Computed values

With TASK on r2SCAN+rVV10 geometries, we obtain for a ferroelectric Pca2_1 HfO2(001) film sandwiched between Mo(110) electrodes under short-circuit conditions (8 cation planes thick, bcc Mo strained to fit the film, abrupt single-domain model, polarization counted from cubic fluorite, with 1/2 O removed and 1/2 N added for each outermost cation at its top interface) (remark: not checked against measurements; such voltages were far off in lab checks, mostly with the wrong sign) a built-in voltage (top electron barrier minus bottom, at zero displacement field) of -0.32 V.
With PBEsol on r2SCAN+rVV10 geometries, we obtain for a ferroelectric Pca2_1 ZrO2(001) film sandwiched between Mo(110) electrodes under short-circuit conditions (8 cation planes thick, bcc Mo strained to fit the film, abrupt single-domain model, polarization counted from cubic fluorite, with 1/2 O added and 1/2 H added for each outermost cation at its top interface) (remark: not checked against measurements; such voltages were far off in lab checks, mostly with the wrong sign) a built-in voltage (top electron barrier minus bottom, at zero displacement field) of -0.09 V.
Calculations on a ferroelectric Pca2_1 Hf0.5Zr0.5O2(001) film sandwiched between Mo(110) electrodes under short-circuit conditions (8-cation-layer ordered-alloy film, bcc-Mo electrodes strained to the film lattice, monodomain, sharp interfaces, P relative to cubic fluorite, top interface with 1/2 extra H per terminal cation) with r2SCAN+rVV10 (remark: not checked against measurements; such voltages were far off in lab checks, mostly with the wrong sign) yield a built-in voltage (top electron barrier minus bottom, at zero displacement field) of 0.15 V.
Calculations on a shorted capacitor of polar (Pca21) HfO2 (001) between W(110) electrodes (8 cation planes thick, bcc W strained to fit the film, abrupt single-domain model, polarization counted from cubic fluorite, with 1/2 H added for each outermost cation at its top interface) with LDA on r2SCAN+rVV10 geometries (remark: not checked against measurements; such voltages were far off in lab checks, mostly with the wrong sign) yield a built-in voltage (top electron barrier minus bottom, at zero displacement field) of 0.01 V.
Calculations on a shorted PbZr0.5Ti0.5O3-based FeCAP (P4mm phase, (001) orientation) with Ir(001) electrodes (16 cation planes thick, ending in (Zr,Ti)O2 below and PbO above, ordered alloy, fcc Ir strained to fit the film, abrupt single-domain model) with PBEsol on r2SCAN+rVV10 geometries (remark: not checked against measurements; a band edge is near the Fermi level in r2SCAN+rVV10, so carriers may spill into the film; such voltages were far off in lab checks, mostly with the wrong sign) yield a built-in voltage (top electron barrier minus bottom, at zero displacement field) of 0.73 V.
With PBEsol on r2SCAN+rVV10 geometries, we obtain for the TiN/Al0.67Sc0.33N/TiN stack in short circuit ((0001)-oriented wurtzite film, Ti-terminated (111) electrodes) (8 cation planes thick, ordered alloy with zigzag chains of the rarer cation, rock-salt TiN strained to fit the film, abrupt single-domain model, with Nb in place of the metal of the electrode's first plane at its top interface) (remark: not checked against measurements; the electrode is strained by up to 5.6%; such voltages were far off in lab checks, mostly with the wrong sign) a built-in voltage (top electron barrier minus bottom, at zero displacement field) of -0.04 V.
With LDA on r2SCAN+rVV10 geometries, we obtain for a shorted capacitor of polar (Pca21) Hf0.5Zr0.5O2 (001) on Ti-ended TiN(111) and under Nb-ended NbN(111) (8 cation planes thick, ordered alloy, rock-salt TiN and rock-salt NbN strained to fit the film, abrupt single-domain model, polarization counted from cubic fluorite) (remark: not checked against measurements; an electrode reconstructed; a band edge may be pinned at the Fermi level; electrons in the film probably pin an interface's barrier; such voltages were far off in lab checks, mostly with the wrong sign) a built-in voltage (top electron barrier minus bottom, at zero displacement field) of 0.06 V.
With RPBE on r2SCAN+rVV10 geometries, we obtain for a shorted capacitor of polar (Pca21) Hf0.5Zr0.5O2 (111) between Ir(111) electrodes (6 cation planes thick, ordered alloy, fcc Ir strained to fit the film, abrupt single-domain model, polarization counted from cubic fluorite, with 1/2 O removed and 1/2 F added for each outermost cation at its top interface) (remark: not checked against measurements; such voltages were far off in lab checks, mostly with the wrong sign) a built-in voltage (top electron barrier minus bottom, at zero displacement field) of -0.19 V.
Calculations on a shorted capacitor of wurtzite AlN (0001) between Pt(111) electrodes (8 cation planes thick, fcc Pt strained to fit the film, abrupt single-domain model, with 1/3 N removed and 1/3 O added for each outermost cation at its top interface) with LDA on r2SCAN+rVV10 geometries (remark: not checked against measurements; an electrode reconstructed; such voltages were far off in lab checks, mostly with the wrong sign) yield a built-in voltage (top electron barrier minus bottom, at zero displacement field) of -0.43 V.
With PBEsol on r2SCAN+rVV10 geometries, we obtain for a shorted PbTiO3-based FeCAP (P4mm phase, (001) orientation) with Ir(001) electrodes (16 cation-plane slab terminated by TiO2 at the bottom and PbO at the top, Ir electrodes (fcc) strained in-plane to the film, abrupt interfaces, single-domain polarization) (remark: not checked against measurements; carriers spilled into the film in r2SCAN+rVV10, so barriers and fields reflect a pinned band edge, not the interface; such voltages were far off in lab checks, mostly with the wrong sign) a built-in voltage (top electron barrier minus bottom, at zero displacement field) of 0.74 V.
Calculations on a shorted capacitor of polar (Pca21) Hf0.5Zr0.5O2 (111) between Pt(111) electrodes (6 cation planes thick, ordered alloy, fcc Pt strained to fit the film, abrupt single-domain model, polarization counted from cubic fluorite, with 1/2 H added for each outermost cation at its top interface) with TASK on r2SCAN+rVV10 geometries (remark: not checked against measurements; an electrode reconstructed; such voltages were far off in lab checks, mostly with the wrong sign) yield a built-in voltage (top electron barrier minus bottom, at zero displacement field) of -0.28 V.
Calculations on a shorted capacitor of polar (Pca21) Hf0.5Zr0.5O2 (001) between O-ended RuO2(100) electrodes (8 cation planes thick, ordered alloy, rutile RuO2 strained to fit the film, abrupt single-domain model, polarization counted from cubic fluorite, with 1/2 O added and 1/2 H added for each outermost cation at its top interface) with PBEsol on r2SCAN+rVV10 geometries (remark: not checked against measurements; sensitive to spin; such voltages were far off in lab checks, mostly with the wrong sign) yield a built-in voltage (top electron barrier minus bottom, at zero displacement field) of 1.04 V.
Calculations on a shorted capacitor of polar (Pca21) Hf0.5Zr0.5O2 (001) between W(110) electrodes (8 cation planes thick, ordered alloy, bcc W strained to fit the film, abrupt single-domain model, polarization counted from cubic fluorite, with 1/2 F added for each outermost cation at its top interface) with RPBE on r2SCAN+rVV10 geometries (remark: not checked against measurements; such voltages were far off in lab checks, mostly with the wrong sign) yield a built-in voltage (top electron barrier minus bottom, at zero displacement field) of -0.04 V.
With LDA on r2SCAN+rVV10 geometries, we obtain for a ferroelectric Pca2_1 HfO2(111) film sandwiched between Ru(0001) electrodes under short-circuit conditions (6 cation planes thick, hcp Ru strained to fit the film, abrupt single-domain model, polarization counted from cubic fluorite, with 1/2 F added for each outermost cation at its top interface) (remark: not checked against measurements; such voltages were far off in lab checks, mostly with the wrong sign) a built-in voltage (top electron barrier minus bottom, at zero displacement field) of 0.16 V.
With RPBE on r2SCAN+rVV10 geometries, we obtain for a ferroelectric Pca2_1 ZrO2(111) film sandwiched between Ru(0001) electrodes under short-circuit conditions (6 cation planes thick, hcp Ru strained to fit the film, abrupt single-domain model, polarization counted from cubic fluorite, with 1/2 O added and 1/2 H added for each outermost cation at its top interface) (remark: not checked against measurements; such voltages were far off in lab checks, mostly with the wrong sign) a built-in voltage (top electron barrier minus bottom, at zero displacement field) of 0.26 V.